{"formula": "gas-phase ion-pair formation e⁻ + SiH3CH2SiH2Me → SiH3CHSiH2CH3⁺ (rearranged) + H⁻ + e⁻", "case": "parent molecule: 1,3-disilabutane", "xc": "ωB97M-V//ωB97X-D3(BJ)", "remark": "not checked against measurements", "thermodynamic threshold energy at 0 K [eV]": 9.33}
{"formula": "clean (0001) surface of ruthenium", "case": "acetone adsorbed, 1.01 nm² periodic slab model", "xc": "rev-vdW-DF2//r2SCAN+rVV10", "remark": "this method missed its lab check on desorption", "energy change on adsorption of the intact molecule (negative if bound) [eV]": -1.06}
{"formula": "reaction Co(acac)* + O* → Co* + CH3C(O)2CHC(CH3)O* on Co(0001)", "case": "acac: acetylacetonate", "xc": "RPBE//rev-vdW-DF2", "remark": "only an estimate, as no saddle converged", "ETS − EIS, with the reactants adsorbed separately as the initial state [eV]": 1.38}
{"formula": "β-Si3N4(0001) with 6.0 NH2/nm² and 6.0 NH/nm²", "case": "band of the scissor of NH2 bonded to Si (7 modes per cell) at the reacting site before the step N-H* + MoCl5 → N-MoCl4* + HCl, slab model with a cell area of 1.5 nm²", "xc": "PBEsol", "remark": "not checked against measurements; rough, from few k-points", "IR intensity per cell summed over both in-plane directions [km/mol]": 72}
{"formula": "Al–Mn pair (neutral atoms, isolated)", "case": "lowest state found, positive when the dipole vector (− to +) points toward Mn", "xc": "scalar-relativistic r2SCAN", "dipole moment at a separation of 1 Å [D]": 2.69, "dipole moment at a separation of 1.1 Å [D]": 2.93, "dipole moment at a separation of 1.2 Å [D]": -0.90, "dipole moment at a separation of 1.3 Å [D]": -0.32, "dipole moment at a separation of 1.4 Å [D]": 0.06, "dipole moment at a separation of 1.5 Å [D]": 0.34}
{"formula": "an isolated pair of neutral Kr and Hf atoms", "case": "lowest electronic state found, head-on collision, by centre-of-mass energy", "xc": "scalar-relativistic Hartree-Fock", "remark": "not checked against measurements; lacks spin-orbit coupling, which matters here", "r_min at 1 eV [Å]": 2.715, "r_min at 3 eV [Å]": 2.253, "r_min at 10 eV [Å]": 1.863, "r_min at 30 eV [Å]": 1.536, "r_min at 100 eV [Å]": 1.201}
{"formula": "Si3Ge (P-4m2) with P on 6.25% of the Ge sites (7.5×10²⁰ cm⁻³)", "case": "ordered alloy, periodic array of neutral dopants, at the undoped r2SCAN lattice, no spin-orbit coupling", "xc": "HSE06 on r2SCAN geometries", "remark": "not checked against measurements", "Fermi level relative to the conduction band minimum in the rigid-band model of the undoped host with the same number of electrons [eV]": 0.404, "electronic density of states at EF from the undoped band structure, rigidly filled with the same number of conduction electrons [per eV per cm³]": 4.1e+21}
{"formula": "N dangling bond (backed by two Si and one Ga) with added H near the interface of Si3N4 on the polar faces of GaN", "case": "Ga-face (0001) GaN/a-Si3N4 interface 1, 1.4 Å into the Si3N4", "xc": "HSE06", "remark": "one site in one model; a lower structure may be missing; not checked against measurements", "binding energy (positive if bound) relative to interstitial H 1.8 Å into the amorphous Si3N4 (Fermi level at the VBM of GaN) [eV]": -0.77, "binding energy (positive if bound) relative to interstitial H 1.8 Å into the amorphous Si3N4 (Fermi level at mid-gap of GaN) [eV]": -0.17, "binding energy (positive if bound) relative to interstitial H 1.8 Å into the amorphous Si3N4 (Fermi level at the CBM of GaN) [eV]": -0.17}